First-principles data

When the etch step (*Ge)3GeCl + F(g) → (*Ge)2GeClF + *Ge• (F• breaking the Ge-Ge back bond) on Ge(111), with one Cl on each top Ge atom (1.25 nm² cell) is calculated with r2SCAN+rVV10 (remark: its k-points omit Γ, so the gap may be too wide), the slab valence band maximum (VBM) including surface states, relative to vacuum, before reaction is -6.28 eV, the lowest unoccupied level of the slab relative to the vacuum level before reaction is -4.91 eV, the position of the slab's highest occupied electronic level after the step and loss of any gaseous product (vacuum level set to zero) is -6.14 eV and the lowest unoccupied energy level of the slab relative to vacuum after the reaction step and removal of any gaseous product is -5.91 eV.
When the reaction O-Ge(OMe)3* + Te(SiMe3)2 → O-Ge(OMe)2(Te(SiMe3))* + SiMe3(OMe) (ligand swap with a co-reactant; following O-H* + Ge(OMe)4 → O-Ge(OMe)3* + MeOH; the grafted Ge is bonded to one O of the surface) on (101) surface of α-cristobalite SiO₂ with 4.9 Q³ silanols per nm² (slab area 1.63 nm² per cell) is calculated with r2SCAN+rVV10, the ε_HOMO of the product slab relative to the vacuum level after removal of any volatile product is -5.85 eV, the slab LUMO energy relative to vacuum after the reaction step (any gaseous product removed) is -1.94 eV and the Δμz per cell (z outward, surface after the step minus surface before, any gaseous product removed) is 0.20 e Å.
When the etch step (*Ge)(*Si)(*SiF)SiF + F2(g) → (*Si)(*SiF)SiF2 + *GeF (F2 breaking the Si-Ge back bond; Ge in place of one of the site's Si neighbours) on Si(100)-(2×1), with one F on each dimer atom (1.18 nm² cell) is calculated with r2SCAN+rVV10 (remark: its k-points omit Γ, so the gap may be too wide), the slab valence band maximum (VBM) including surface states, relative to vacuum, before reaction is -6.75 eV, the lowest unoccupied level of the slab relative to the vacuum level before reaction is -5.32 eV, the position of the slab's highest occupied electronic level after the step and loss of any gaseous product (vacuum level set to zero) is -6.99 eV and the lowest unoccupied energy level of the slab relative to vacuum after the reaction step and removal of any gaseous product is -5.35 eV.